Calculated properties

With DFT (LDA), we obtain for Ti₄ZnGeC₂(112̄0) (space group P6̄m2, no. 187) (4.6 Å film) (remark: doubtful: it includes the strain energy of another functional's geometry) a surface energy of 2.6 J/m².